DFT results

Calculations on gaseous GaBr2I (name: dibromoiodogallium) with ωB97M-V//ωB97X-D3(BJ) yield a Ga 4s component of the MO hosting the attached electron after geometry relaxation of the anion of 33 %, a Br 4p component of the MO hosting the attached electron after geometry relaxation of the anion of 25 %, a Ga 4p component of the MO hosting the attached electron after geometry relaxation of the anion of 19 %, an I 5p component of the MO hosting the attached electron after geometry relaxation of the anion of 17 %, a fraction of the relaxed anion's excess-electron orbital outside the occupied free-atom shells of 7 % and a r.m.s. radius of the attached electron's orbital in the geometry-optimised anion of 2.3 Å.

Calculations on gaseous GaMe(OMe) (name: methoxo(methyl)gallium) with ωB97M-V//ωB97X-D3(BJ) yield a Ga 4s component of the MO hosting the attached electron after geometry relaxation of the anion of 32 %, a Ga 4p component of the MO hosting the attached electron after geometry relaxation of the anion of 28 %, a C 2p component of the MO hosting the attached electron after geometry relaxation of the anion of 18 %, an O 2p component of the MO hosting the attached electron after geometry relaxation of the anion of 7 %, a fraction of the relaxed anion's excess-electron orbital outside the occupied free-atom shells of 7 % and a r.m.s. radius of the attached electron's orbital in the geometry-optimised anion of 2.1 Å.

Calculations on gaseous GaMe(NHMe) (name: methyl(methylamido)gallium) with ωB97M-V//ωB97X-D3(BJ) yield a Ga 4s component of the MO hosting the attached electron after geometry relaxation of the anion of 34 %, a Ga 4p component of the MO hosting the attached electron after geometry relaxation of the anion of 32 %, a C 2p component of the MO hosting the attached electron after geometry relaxation of the anion of 15 %, a H 1s component of the MO hosting the attached electron after geometry relaxation of the anion of 5 %, a fraction of the relaxed anion's excess-electron orbital outside the occupied free-atom shells of 7 % and a r.m.s. radius of the attached electron's orbital in the geometry-optimised anion of 2.1 Å.

With ωB97M-V//ωB97X-D3(BJ), we obtain for gaseous GaCl2(OH) (name: dichloro(hydroxo)gallium) a Ga 4s component of the MO hosting the attached electron after geometry relaxation of the anion of 37 %, a Cl 3p component of the MO hosting the attached electron after geometry relaxation of the anion of 23 %, a Ga 4p component of the MO hosting the attached electron after geometry relaxation of the anion of 21 %, an O 2p component of the MO hosting the attached electron after geometry relaxation of the anion of 9 %, a fraction of the relaxed anion's excess-electron orbital outside the occupied free-atom shells of 8 % and a r.m.s. radius of the attached electron's orbital in the geometry-optimised anion of 2.0 Å.

With ωB97M-V//ωB97X-D3(BJ), we obtain for gaseous GaMeF (name: fluoro(methyl)gallium) a Ga 4s component of the MO hosting the attached electron after geometry relaxation of the anion of 33 %, a Ga 4p component of the MO hosting the attached electron after geometry relaxation of the anion of 26 %, a C 2p component of the MO hosting the attached electron after geometry relaxation of the anion of 21 %, a F 2p component of the MO hosting the attached electron after geometry relaxation of the anion of 5 %, a C 2s component of the MO hosting the attached electron after geometry relaxation of the anion of 4 % and a fraction of the relaxed anion's excess-electron orbital outside the occupied free-atom shells of 7 %.